Computed values

Q: What does vdW-DF2 give for a film with its surfaces parallel to the (110) planes of InLaMgSr (t ≈ 14 Å, outermost In atoms replaced with Hg)?
A: The WF is 3.31 eV.

Task: estimate the HSEsol result for a (100) slab of MoV2Nb8 [C2/m] (film thickness 15.1 Å).
Answer: WF 4.13 eV

Task: estimate the SOGGA result for a (100) slab of Ni5Co4 [I4/mmm] (film thickness 14.7 Å).
Answer: WF 4.58 eV

Q: What does SCAN give for a (001) slab of IrSb2 [P21/c] (film thickness 12.2 Å)?
A: The WF is 4.66 eV.

Task: estimate the HSE06 hybrid DFT result for a film with its surfaces parallel to the (010) planes of Sn4Au (t ≈ 12 Å, outermost Sn atoms replaced with In) (remark: doubtful).
Answer: WF 3.88 eV

Q: What does HSE06 hybrid DFT give for a (111) slab of Ni3Rh [Pm-3m] (film thickness 6.2 Å) (remark: doubtful)?
A: The WF is 4.28 eV.

Q: What does HSE06 hybrid DFT give for a (100) film of RuRh8 (about 8 Å thick ({110} on the underlying cubic axes), with Ni for the outermost Rh) (remark: doubtful)?
A: The WF is 4.37 eV.

Q: What does DFT (PBEsol) give for a (001) slab of In2CuAu6 [P42/mnm] (film thickness 8.0 Å)?
A: The WF is 4.67 eV.

Task: estimate the BEEF-vdW result for a (11-20) slab of PdSrSb [P63/mmc] (film thickness 4.5 Å).
Answer: WF 4.09 eV

Q: What does r2SCAN meta-GGA give for a (10-10) slab of GaAg2PdY4 [R-3m] (film thickness 4.3 Å)?
A: The WF is 3.09 eV.

Task: estimate the optPBE-vdW result for a (010) slab of Al3PtRu2 [Cmmm] (film thickness 12.6 Å).
Answer: WF 4.93 eV

Task: estimate the HISS result for the (110) surface of MnFeNiGa [F-43m] (8.0 Å film) (remark: doubtful).
Answer: WF 4.56 eV